Computed values

According to r²SCAN+rVV10//rev-vdW-DF2, CH3C(O)CHC(O)CH2O* dissociation to CH3C(O)CHC(O)CHO* + H* at the (111) surface of copper (remark: not checked against measurements) has a reaction energy with each species adsorbed separately of 0.28 eV.